DFT results

monoclinic ZrO2, Tc_Zr center, net magnetization 1 μB (q = -2), 2 μB (q = -3); DD-r2SCAN (remark: the spin is unsure; one charge is never the lowest (negative U)); mass-weighted displacement ΔQ between the charge states (-2/-3) 9.42 amu^½ Å; largest displacement of an atom between the charge states (-2/-3) 0.89 Å
near-interface H interstitial at coherently strained In0.5Ga0.5As on InP(001), depth 3.4 Å in InP from interface 1, P-bonded (1) at charge +1, In-bonded (1) at charge -1; HSE06 (remark: one site in one model; one charge is only metastable; its depth differs with its charge; this method missed its lab check; includes rebonding); mass-weighted displacement ΔQ between the charge states (+1/-1) 11.5 amu^½ Å